Computed values

Task: estimate the one-shot HSE06 on r2SCAN+rVV10 orbitals and geometries result for an unsupported 5-cation-layer (111) slab cleaved from ferroelectric o-Hf0.5Zr0.5O2 (Pca21) (Ps along c, interleaved Hf and Zr atomic layers, double-sided NH3 adsorption, 3 per side per 45 Å² cell) (remark: not checked against measurements; the lowest empty level may be a vacuum state; sensitive to the arrangement of H; the k-mesh can miss a band edge).
Answer: electron affinity of the positive polar surface 0.66 eV, EA (negative polar face) 2.00 eV and calculated bandgap energy (counting any surface states) 3.15 eV

Task: estimate the one-shot HSE06 on r2SCAN+rVV10 orbitals and geometries result for an unsupported 2-cation-layer (111) slab cleaved from ferroelectric o-HfO2 (Pca21) (c-axis polarization, 4 H2O added to each side of the slab, in-plane cell area 45 Å²) (remark: not checked against measurements; some molecules are loosely bound and turn easily; sensitive to the arrangement of H; the k-mesh can miss a band edge).
Answer: bulk-based EA of the positively polarized surface 0.18 eV and electron affinity E_vac − EC (bulk EC, surface with negative bound polarization charge) 0.57 eV

Q: What does r2SCAN+rVV10 give for an unsupported 6-cation-layer (111) slab cleaved from ferroelectric o-ZrO2 (Pca21) (polar axis: c, adsorbates: none) (remark: not checked against measurements; the k-mesh can miss a band edge)?
A: The bulk-based EA of the positively polarized surface is 2.13 eV and the electron affinity E_vac − EC (bulk EC, surface with negative bound polarization charge) is 3.97 eV.